crystal  space group  system  functional  remark  result  experimental value
orthorhombic titanium tin oxide (Ti3Sn2O10)  Cmm2, orthorhombic  neutral O vacancy  r²SCAN  -  vacancy-induced change in total magnetic moment 0.00 Bohr magnetons  -
NaBaSn  Imm2  interstitial Zn  the study of a defect (r2SCAN, against HSE06's band edges)  -  defect formation energy for a midgap Fermi level, minimized over the allowed atomic chemical potentials 0.31 eV; interstitial formation energy at mid-gap (elemental reference) 0.09 eV  -
rhombohedral Ca3GeN3  R-3, rhombohedral  -  HSE  -  calculated minimum direct band gap 1.68 eV; bandgap calculated with spin–orbit coupling (SOC) 1.26 eV  -
orthorhombic platinum tin oxide (PtSnO4)  Cmmm, orthorhombic  -  HSE  -  calculated minimum direct band gap 1.49 eV; bandgap calculated with spin–orbit coupling (SOC) 1.67 eV; theoretical density 9.20 g/cc; energy above the convex hull of competing phases 12 meV/atom  -
stannite Cu2HgGeTe4  I-42m, tetragonal  -  r2SCAN+rVV10  -  theoretical density 6.71 g/cc; energy above the convex hull of competing phases 1 meV/atom; cohesion energy 3.01 eV per atom  density = 6.783 g/cm³ (stannite, 300 K, X-ray)
monoclinic ZrSi2O6  C2/c, monoclinic  -  HSE  -  mean atomic volume 12.9 Å³/atom  -
tetragonal zinc beryllium oxide (ZnBeO2)  I-42d, tetragonal  -  r2SCAN+rVV10  -  interband spacing to the next-higher band at the electron band edge 2.94 eV; minimum VB1–VB2 splitting over states near the VBM 0.14 eV; mh* along the lightest direction 1.50 m₀; highest hole effective mass in any crystal direction 2.24 m₀; energy separation between the VBM and the opposite-spin valence band edge 0.00 eV; vertical energy spacing from the valence band edge to the next band below 0.21 eV  -
CsNb6S8  P-3  -  r²SCAN  -  mean atomic volume 18.9 Å³/atom  -
tetragonal indium gallium telluride (In3GaTe4)  I-42m, tetragonal  (110) surface plane  RPBE  relaxed again to a volume 13% larger than its try's  CO adsorption energy (RPBE) -0.02 eV; COOH adsorption energy (RPBE) 0.63 eV; RPBE adsorption energy difference (CO minus COOH) -0.66 eV  -
Cd4Se3S  Pmn21  interstitial Cu  the study of a defect (r2SCAN, against HSE06's band edges)  -  defect formation energy for a midgap Fermi level, minimized over the allowed atomic chemical potentials 0.63 eV; interstitial formation energy at mid-gap (elemental reference) 0.63 eV  -
Ga15PN16  Im-3m  -  r2SCANh  -  net magnetic moment μ 0.00 μB/atom  -
monoclinic zinc hafnium oxide (Zn2HfO4)  C2/m, monoclinic  -  an optimally tuned hybrid with spin-orbit coupling  -  calculated energy band gap 5.42 eV  -
tetragonal praseodymium nickel phosphide (Pr2Ni3P4)  P-4m2, tetragonal  -  r²SCAN  -  E_f -1.08 eV per atom  -
hexagonal yttrium aluminum nitride (Y4AlN3)  P6_3/mmc, hexagonal  -  r²SCAN  -  theoretical density 5.05 g/cc; energy above the convex hull of competing phases 86 meV/atom; cohesion energy 5.82 eV per atom; density of states at the Fermi energy 0.25 per eV per atom  -
monoclinic intermetallic Sr2Rh2Ga  C2/c, monoclinic  -  r²SCAN  -  net magnetic moment μ 0.00 μB/atom  -
monoclinic lanthanum yttrium scandium oxide (LaY3Sc4O12)  Pm, monoclinic  -  HSE  -  HSE06 minimum same-k energy spacing from the lowest conduction band to the next near the conduction band minimum (up to 5 eV) 0.09 eV  -